Relaxed structures from a DFT study of interstitial Ca at the Frank partial of interstitial type in Si (Fd-3m)

They can include metastable forms and reference structures, such as a clean host or a free molecule. Learned potentials proposed many of the starting structures, and made any amorphous part.

The defect in the dipole's cell (CaSi624), relaxed in r2SCAN:
625
Lattice="20.0514 -20.3168 -0.0005 20.2121 20.3168 -0.0013 0 0 15.3992" pbc="T T T"
Si 25.349 -12.399 0.019
Si 18.627 -9.756 0.018
Si 14.096 -9.146 0.005
Si 20.877 -9.015 0.038
Si 14.127 -6.755 0.044
Si 25.564 6.769 0.044
Si 18.81 9.021 0.036
Si 25.599 9.162 0.004
Si 21.061 9.765 0.016
Si 14.345 12.407 0.016
Si 25.357 -10.057 0.056
Si 27.645 -9.533 0.099
Si 27.632 -7.153 0.108
Si 20.899 -6.665 0.077
Si 29.914 -6.621 0.111
Si 23.177 -5.983 0.095
Si 16.357 -5.888 0.067
Si 29.861 -4.244 0.112
Si 23.198 -3.608 0.13
Si 16.374 -3.51 0.118
Si 25.472 -2.893 0.141
Si 11.804 -2.8 0.12
Si 18.647 -2.734 0.127
Si 21.031 2.747 0.128
Si 27.876 2.821 0.124
Si 23.306 3.522 0.118
Si 16.452 3.61 0.139
Si 23.332 5.901 0.067
Si 16.499 5.985 0.098
Si 9.775 6.564 0.13
Si 18.779 6.67 0.077
Si 12.041 7.143 0.117
Si 12.041 9.525 0.098
Si 14.325 10.061 0.056
Si 18.703 -0.364 0.192
Si 20.975 0.376 0.192
Si 14.167 2.902 0.167
Si 9.757 4.168 0.176
Si 25.489 -0.477 0.276
Si 14.178 0.483 0.28
Si 11.921 -0.288 0.424
Si 27.742 0.309 0.418
Si 8.313 -1.34 1.473
Si 31.374 1.334 1.492
Si 6.026 -1.138 1.598
Si 33.67 1.176 1.606
Si 19.753 -19.144 1.75
Ca 31.052 -2.105 1.666
Si 35.903 -1.952 1.745
Si 33.817 -1.079 1.658
Si 5.96 1.123 1.655
Si 3.851 1.955 1.738
Si 37.819 1.988 1.732
Si 22.107 18.345 1.73
Si 19.962 19.161 1.749
Si 17.548 -15.987 1.838
Si 6.408 -4.778 1.839
Si 8.522 -3.636 1.841
Si 31.164 3.653 1.842
Si 33.283 4.791 1.841
Si 19.952 15.212 1.849
Si 22.149 16.002 1.832
Si 24.115 -16.061 1.869
Si 19.746 -15.203 1.855
Si 26.437 -13.251 1.944
Si 13.051 -13.194 1.871
Si 19.734 -12.872 1.898
Si 15.238 -12.221 1.89
Si 21.971 -12.153 1.919
Si 15.25 -9.861 1.927
Si 10.799 -9.562 1.892
Si 17.48 -9.014 1.947
Si 10.87 -7.19 1.887
Si 33.326 -4.71 1.873
Si 35.632 -4.244 1.856
Si 6.36 4.739 1.897
Si 28.823 7.206 1.889
Si 22.211 9.024 1.945
Si 28.9 9.578 1.892
Si 24.443 9.874 1.925
Si 17.72 12.154 1.914
Si 24.456 12.233 1.885
Si 19.957 12.88 1.894
Si 26.64 13.211 1.866
Si 13.248 13.27 1.939
Si 28.735 -10.44 2.029
Si 21.984 -9.82 1.961
Si 24.26 -9.206 1.984
Si 31.003 -7.501 2.038
Si 24.265 -6.849 2.019
Si 17.502 -6.651 1.988
Si 26.544 -6.254 2.046
Si 12.974 -6.01 1.971
Si 19.763 -5.883 2.007
Si 12.973 -3.58 2.035
Si 19.792 -3.52 2.048
Si 15.225 -2.723 2.05
Si 19.882 3.53 2.049
Si 26.706 3.598 2.038
Si 19.921 5.893 2.005
Si 26.718 6.028 1.972
Si 13.11 6.212 2.045
Si 22.184 6.662 1.987
Si 15.39 6.831 2.019
Si 8.691 7.497 2.04
Si 15.417 9.194 1.981
Si 17.694 9.818 1.958
Si 10.954 10.436 2.028
Si 26.434 -3.861 2.088
Si 22.075 -2.792 2.067
Si 22.11 -0.418 2.124
Si 17.568 0.429 2.124
Si 24.456 2.737 2.051
Si 17.595 2.804 2.067
Si 10.793 3.16 2.136
Si 13.071 3.806 2.082
Si 28.663 -3.268 2.173
Si 15.306 -0.33 2.178
Si 24.372 0.346 2.179
Si 10.884 0.724 2.423
Si 28.692 -0.691 2.473
Si 8.836 -0.067 3.334
Si 30.833 0.145 3.425
Si 5.052 -1.934 3.544
Si 2.899 -1.162 3.646
Si 36.817 1.183 3.649
Si 7.161 1.595 3.574
Si 34.663 1.958 3.552
Si 20.766 -18.34 3.68
Si 32.678 -1.495 3.705
Si 36.878 -1.129 3.672
Si 2.852 1.153 3.663
Si 18.958 18.354 3.681
Si 20.826 -15.997 3.775
Si 23.045 -15.261 3.797
Si 16.451 -15.217 3.769
Si 16.407 -12.894 3.811
Si 23.07 -12.947 3.841
Si 18.624 -12.096 3.828
Si 11.946 -10.218 3.818
Si 9.72 -6.538 3.802
Si 5.203 -4.225 3.754
Si 9.746 -4.152 3.788
Si 32.263 -3.829 3.834
Si 7.445 3.882 3.818
Si 29.942 4.167 3.796
Si 34.49 4.248 3.759
Si 29.979 6.556 3.802
Si 32.096 7.737 3.798
Si 27.752 10.236 3.816
Si 21.071 12.106 3.823
Si 27.811 12.6 3.795
Si 23.287 12.909 3.806
Si 16.626 12.957 3.835
Si 23.246 15.233 3.763
Si 16.651 15.271 3.787
Si 18.872 16.012 3.768
Si 25.353 -12.393 3.87
Si 25.365 -10.049 3.908
Si 18.627 -9.755 3.869
Si 14.097 -9.145 3.854
Si 20.877 -9.015 3.89
Si 14.127 -6.755 3.893
Si 20.899 -6.664 3.929
Si 16.357 -5.888 3.917
Si 23.332 5.901 3.916
Si 16.5 5.985 3.947
Si 18.779 6.67 3.927
Si 25.564 6.77 3.893
Si 18.811 9.021 3.886
Si 25.599 9.162 3.852
Si 12.04 9.525 3.95
Si 21.062 9.765 3.866
Si 14.324 10.06 3.901
Si 14.344 12.407 3.861
Si 27.653 -9.519 3.951
Si 27.647 -7.135 3.972
Si 29.921 -6.558 3.973
Si 23.177 -5.982 3.951
Si 29.913 -4.151 4.031
Si 23.193 -3.605 4
Si 16.374 -3.509 3.968
Si 25.466 -2.891 4.049
Si 11.805 -2.8 3.969
Si 18.647 -2.734 3.978
Si 18.704 -0.364 4.042
Si 20.976 0.376 4.042
Si 21.031 2.747 3.978
Si 27.875 2.841 3.981
Si 14.167 2.902 4.016
Si 23.306 3.523 3.969
Si 16.453 3.61 3.989
Si 9.758 4.168 4.026
Si 9.775 6.564 3.98
Si 12.041 7.143 3.967
Si 25.488 -0.471 4.138
Si 14.178 0.483 4.13
Si 11.921 -0.287 4.274
Si 27.734 0.345 4.334
Si 8.315 -1.34 5.321
Si 6.029 -1.139 5.446
Si 31.414 1.388 5.394
Si 5.961 1.123 5.504
Si 33.702 1.19 5.472
Si 19.754 -19.143 5.6
Si 35.908 -1.951 5.603
Si 33.828 -1.064 5.633
Si 3.852 1.955 5.587
Si 37.82 1.991 5.587
Si 22.109 18.345 5.581
Si 19.965 19.161 5.602
Si 24.116 -16.061 5.718
Si 17.55 -15.983 5.689
Si 19.748 -15.198 5.705
Si 13.054 -13.186 5.721
Si 19.739 -12.867 5.748
Si 15.24 -12.216 5.74
Si 10.799 -9.561 5.741
Si 10.869 -7.19 5.736
Si 6.409 -4.779 5.688
Si 35.637 -4.245 5.711
Si 8.522 -3.637 5.69
Si 31.168 3.684 5.708
Si 6.361 4.739 5.747
Si 33.29 4.803 5.696
Si 28.824 7.206 5.737
Si 28.9 9.579 5.739
Si 24.457 12.233 5.735
Si 19.956 12.879 5.743
Si 26.641 13.21 5.715
Si 19.951 15.211 5.698
Si 22.148 16.002 5.681
Si 26.438 -13.252 5.794
Si 21.977 -12.144 5.769
Si 15.25 -9.858 5.777
Si 21.996 -9.809 5.811
Si 24.274 -9.185 5.835
Si 17.481 -9.012 5.798
Si 17.502 -6.651 5.838
Si 12.974 -6.011 5.821
Si 33.339 -4.732 5.751
Si 26.717 6.033 5.824
Si 22.185 6.662 5.837
Si 22.212 9.024 5.794
Si 15.416 9.196 5.829
Si 17.694 9.818 5.806
Si 24.443 9.873 5.774
Si 17.72 12.154 5.764
Si 13.252 13.257 5.785
Si 28.736 -10.44 5.879
Si 31 -7.492 5.887
Si 24.292 -6.823 5.87
Si 26.574 -6.205 5.899
Si 19.762 -5.883 5.858
Si 26.602 -3.8 5.938
Si 12.972 -3.58 5.884
Si 19.788 -3.52 5.903
Si 22.068 -2.792 5.927
Si 15.225 -2.723 5.9
Si 24.456 2.738 5.902
Si 17.596 2.804 5.916
Si 19.882 3.53 5.899
Si 26.704 3.607 5.898
Si 13.071 3.805 5.932
Si 19.922 5.893 5.855
Si 13.11 6.211 5.895
Si 15.39 6.832 5.867
Si 8.691 7.498 5.89
Si 10.953 10.444 5.875
Si 28.878 -3.134 5.992
Si 22.106 -0.417 5.977
Si 15.306 -0.331 6.027
Si 24.366 0.345 6.038
Si 17.569 0.429 5.974
Si 10.793 3.16 5.985
Si 28.802 -0.701 6.299
Si 10.883 0.724 6.273
Si 8.835 -0.068 7.184
Si 30.852 0.083 7.215
Si 5.059 -1.935 7.393
Si 7.16 1.595 7.425
Si 34.671 1.977 7.419
Si 20.77 -18.339 7.529
Si 32.521 -1.583 7.456
Si 2.907 -1.161 7.493
Si 36.883 -1.133 7.53
Si 2.855 1.153 7.512
Si 36.818 1.182 7.503
Si 18.962 18.354 7.535
Si 20.827 -15.996 7.625
Si 23.045 -15.262 7.646
Si 16.457 -15.21 7.621
Si 5.204 -4.226 7.603
Si 9.745 -4.152 7.638
Si 34.495 4.263 7.616
Si 32.094 7.738 7.649
Si 27.811 12.599 7.645
Si 23.247 15.232 7.611
Si 16.657 15.27 7.641
Si 18.875 16.011 7.619
Si 16.411 -12.888 7.661
Si 23.07 -12.948 7.691
Si 25.351 -12.393 7.719
Si 18.628 -12.092 7.677
Si 11.944 -10.217 7.668
Si 18.631 -9.751 7.719
Si 14.096 -9.145 7.705
Si 20.882 -9.01 7.739
Si 14.126 -6.755 7.743
Si 9.719 -6.539 7.652
Si 32.239 -3.871 7.66
Si 7.445 3.881 7.668
Si 29.933 4.18 7.653
Si 29.973 6.564 7.657
Si 25.564 6.772 7.746
Si 18.811 9.02 7.734
Si 25.599 9.164 7.704
Si 21.062 9.764 7.715
Si 27.753 10.235 7.667
Si 21.072 12.106 7.671
Si 14.345 12.402 7.712
Si 23.288 12.909 7.655
Si 16.627 12.956 7.685
Si 25.364 -10.05 7.757
Si 27.65 -9.522 7.8
Si 27.646 -7.14 7.816
Si 20.906 -6.66 7.778
Si 29.91 -6.557 7.824
Si 23.185 -5.975 7.799
Si 16.356 -5.888 7.767
Si 23.224 -3.601 7.84
Si 16.372 -3.509 7.819
Si 11.804 -2.801 7.819
Si 18.644 -2.733 7.831
Si 21.032 2.748 7.829
Si 27.88 2.821 7.826
Si 23.307 3.523 7.821
Si 16.452 3.61 7.837
Si 23.333 5.902 7.767
Si 16.5 5.985 7.795
Si 9.775 6.563 7.83
Si 18.779 6.669 7.776
Si 12.04 7.145 7.815
Si 12.04 9.527 7.797
Si 14.325 10.058 7.751
Si 29.925 -4.16 7.87
Si 25.508 -2.89 7.87
Si 18.703 -0.363 7.894
Si 20.975 0.377 7.895
Si 14.167 2.901 7.866
Si 9.758 4.167 7.875
Si 25.502 -0.473 7.986
Si 14.178 0.483 7.979
Si 11.92 -0.288 8.123
Si 27.754 0.311 8.142
Si 8.314 -1.34 9.173
Si 31.388 1.368 9.188
Si 6.028 -1.139 9.298
Si 33.674 1.162 9.302
Si 35.859 -1.945 9.438
Si 33.752 -1.1 9.356
Si 5.96 1.122 9.355
Si 3.851 1.955 9.439
Si 37.827 1.992 9.435
Si 22.121 18.343 9.428
Si 19.981 19.162 9.446
Si 19.76 -19.143 9.45
Si 17.553 -15.983 9.538
Si 6.408 -4.779 9.538
Si 8.521 -3.637 9.54
Si 31.167 3.664 9.548
Si 33.281 4.805 9.545
Si 19.956 15.209 9.546
Si 22.152 16.001 9.53
Si 24.115 -16.061 9.568
Si 19.75 -15.198 9.555
Si 26.437 -13.252 9.643
Si 13.052 -13.185 9.572
Si 19.74 -12.866 9.598
Si 15.239 -12.216 9.59
Si 21.978 -12.144 9.619
Si 15.251 -9.858 9.627
Si 10.799 -9.561 9.593
Si 17.482 -9.011 9.647
Si 10.868 -7.19 9.587
Si 33.339 -4.737 9.575
Si 35.635 -4.244 9.559
Si 6.36 4.739 9.597
Si 28.822 7.209 9.593
Si 22.211 9.025 9.644
Si 28.898 9.581 9.594
Si 24.442 9.875 9.626
Si 17.722 12.151 9.612
Si 24.456 12.234 9.586
Si 19.959 12.878 9.592
Si 26.641 13.21 9.566
Si 13.253 13.256 9.634
Si 28.736 -10.441 9.727
Si 21.997 -9.809 9.66
Si 24.274 -9.185 9.683
Si 31 -7.495 9.729
Si 24.294 -6.823 9.719
Si 17.503 -6.65 9.688
Si 26.575 -6.205 9.743
Si 12.973 -6.011 9.672
Si 19.765 -5.882 9.706
Si 12.97 -3.581 9.735
Si 19.797 -3.519 9.748
Si 15.222 -2.723 9.75
Si 19.881 3.531 9.749
Si 26.711 3.596 9.741
Si 19.921 5.894 9.705
Si 26.719 6.027 9.674
Si 13.11 6.21 9.742
Si 22.184 6.662 9.688
Si 15.391 6.829 9.716
Si 8.69 7.497 9.739
Si 15.418 9.191 9.677
Si 17.695 9.816 9.656
Si 10.952 10.442 9.724
Si 26.608 -3.799 9.78
Si 28.886 -3.147 9.828
Si 22.081 -2.791 9.766
Si 22.113 -0.417 9.826
Si 17.566 0.43 9.824
Si 24.459 2.736 9.752
Si 17.595 2.805 9.766
Si 10.793 3.16 9.835
Si 13.071 3.805 9.781
Si 15.304 -0.33 9.878
Si 24.377 0.345 9.883
Si 28.801 -0.712 10.133
Si 10.883 0.724 10.123
Si 8.836 -0.068 11.035
Si 30.854 0.08 11.035
Si 5.056 -1.935 11.246
Si 32.525 -1.587 11.247
Si 34.664 1.968 11.236
Si 2.904 -1.162 11.348
Si 36.889 -1.135 11.343
Si 36.814 1.18 11.345
Si 7.161 1.594 11.274
Si 20.767 -18.34 11.382
Si 2.853 1.152 11.364
Si 18.967 18.352 11.367
Si 20.827 -15.997 11.475
Si 23.045 -15.262 11.496
Si 16.454 -15.213 11.468
Si 16.409 -12.891 11.51
Si 23.069 -12.949 11.541
Si 18.626 -12.093 11.527
Si 11.944 -10.218 11.52
Si 9.719 -6.539 11.503
Si 5.204 -4.226 11.454
Si 9.745 -4.152 11.489
Si 32.239 -3.872 11.483
Si 7.444 3.88 11.518
Si 29.939 4.169 11.496
Si 34.493 4.255 11.455
Si 29.976 6.556 11.507
Si 32.093 7.738 11.5
Si 27.752 10.237 11.519
Si 21.071 12.106 11.523
Si 27.81 12.6 11.497
Si 23.287 12.91 11.507
Si 16.629 12.953 11.533
Si 23.246 15.232 11.463
Si 16.665 15.267 11.479
Si 18.881 16.01 11.466
Si 25.35 -12.395 11.568
Si 25.363 -10.052 11.605
Si 18.63 -9.753 11.568
Si 27.649 -9.525 11.648
Si 14.096 -9.146 11.555
Si 20.881 -9.011 11.587
Si 14.126 -6.755 11.593
Si 20.905 -6.661 11.627
Si 23.183 -5.977 11.645
Si 16.356 -5.888 11.616
Si 23.332 5.902 11.617
Si 16.499 5.987 11.647
Si 18.779 6.67 11.627
Si 25.564 6.77 11.594
Si 18.81 9.021 11.585
Si 25.599 9.162 11.554
Si 12.041 9.52 11.642
Si 21.061 9.765 11.566
Si 14.327 10.05 11.6
Si 14.349 12.391 11.553
Si 27.644 -7.144 11.661
Si 29.91 -6.565 11.667
Si 29.927 -4.169 11.706
Si 23.22 -3.603 11.686
Si 16.373 -3.51 11.666
Si 25.503 -2.892 11.709
Si 11.803 -2.801 11.67
Si 18.645 -2.734 11.675
Si 18.702 -0.363 11.741
Si 20.973 0.377 11.74
Si 21.031 2.747 11.677
Si 27.884 2.814 11.675
Si 14.167 2.902 11.716
Si 23.306 3.523 11.668
Si 16.452 3.611 11.689
Si 9.757 4.166 11.725
Si 9.775 6.562 11.679
Si 12.041 7.14 11.664
Si 25.506 -0.476 11.836
Si 14.177 0.484 11.83
Si 11.92 -0.288 11.974
Si 27.765 0.3 11.984
Si 8.315 -1.34 13.023
Si 31.395 1.358 13.012
Si 6.029 -1.139 13.149
Si 33.834 -1.081 13.084
Si 33.684 1.177 13.137
Si 5.961 1.123 13.205
Si 19.75 -19.144 13.3
Si 35.914 -1.953 13.269
Si 3.852 1.954 13.288
Si 37.815 1.989 13.283
Si 22.107 18.345 13.28
Si 19.962 19.16 13.295
Si 24.115 -16.062 13.418
Si 17.549 -15.985 13.387
Si 19.747 -15.2 13.404
Si 13.052 -13.192 13.42
Si 19.738 -12.868 13.448
Si 15.238 -12.22 13.439
Si 10.799 -9.561 13.444
Si 10.869 -7.19 13.438
Si 6.408 -4.778 13.389
Si 33.362 -4.758 13.368
Si 35.653 -4.247 13.402
Si 8.521 -3.637 13.391
Si 31.167 3.656 13.399
Si 6.36 4.738 13.446
Si 33.283 4.795 13.39
Si 28.823 7.205 13.441
Si 28.899 9.578 13.443
Si 24.456 12.233 13.436
Si 19.957 12.88 13.444
Si 26.64 13.211 13.417
Si 19.953 15.211 13.398
Si 22.15 16.002 13.382
Si 26.436 -13.254 13.492
Si 21.976 -12.146 13.468
Si 15.25 -9.86 13.476
Si 21.994 -9.811 13.509
Si 24.271 -9.189 13.532
Si 17.48 -9.014 13.496
Si 17.501 -6.652 13.537
Si 12.974 -6.011 13.521
Si 26.718 6.026 13.523
Si 22.184 6.662 13.537
Si 22.211 9.025 13.495
Si 15.417 9.195 13.532
Si 17.694 9.818 13.507
Si 24.442 9.874 13.475
Si 17.721 12.153 13.463
Si 13.258 13.237 13.477
Si 28.734 -10.444 13.575
Si 31.005 -7.514 13.562
Si 24.288 -6.827 13.567
Si 26.57 -6.212 13.587
Si 19.762 -5.884 13.554
Si 26.589 -3.807 13.621
Si 12.972 -3.58 13.584
Si 19.789 -3.521 13.595
Si 22.069 -2.793 13.608
Si 15.225 -2.723 13.599
Si 24.456 2.735 13.6
Si 17.595 2.804 13.616
Si 19.881 3.53 13.598
Si 26.707 3.595 13.585
Si 13.071 3.806 13.631
Si 19.921 5.893 13.555
Si 13.11 6.212 13.594
Si 15.39 6.832 13.569
Si 8.69 7.494 13.589
Si 10.955 10.428 13.571
Si 28.866 -3.156 13.654
Si 22.106 -0.419 13.672
Si 15.306 -0.33 13.727
Si 24.367 0.343 13.723
Si 17.568 0.429 13.674
Si 10.793 3.161 13.685
Si 28.822 -0.72 13.991
Si 10.883 0.725 13.973
Si 8.836 -0.067 14.885
Si 30.911 0.057 14.867
Si 32.709 -1.589 15.001
Si 5.053 -1.934 15.094
Si 7.161 1.595 15.125
Si 34.65 1.958 15.095
Si 20.766 -18.342 15.228
Si 2.899 -1.162 15.196
Si 36.87 -1.131 15.208
Si 2.852 1.152 15.212
Si 36.806 1.181 15.199
Si 18.953 18.355 15.226
Si 20.824 -15.999 15.324
Si 23.043 -15.264 15.346
Si 16.453 -15.218 15.318
Si 5.203 -4.224 15.304
Si 9.746 -4.152 15.339
Si 32.255 -3.926 15.269
Si 29.934 4.166 15.342
Si 34.491 4.248 15.305
Si 32.094 7.735 15.348
Si 27.811 12.6 15.346
Si 23.246 15.233 15.313
Si 16.659 15.269 15.337
Si 18.876 16.012 15.319
Si 23.067 -12.951 15.39
Si 16.406 -12.895 15.36
Si 18.624 -12.097 15.376
Si 11.946 -10.22 15.369
Si 9.72 -6.538 15.353
Si 7.445 3.882 15.368
Si 29.977 6.555 15.356
Si 27.752 10.236 15.368
Si 21.071 12.107 15.373
Si 23.287 12.91 15.356
Si 16.627 12.956 15.385
